HSE06 hybrid DFT run on B3 AlP, gold interstitial defect finished: nearest-neighbor Au-P distance (charge state +1) = 2.40 Å, nearest-neighbor Au-Al distance (charge state 0) = 2.44 Å, nearest-neighbor Au-Al distance (charge state -1) = 2.42 Å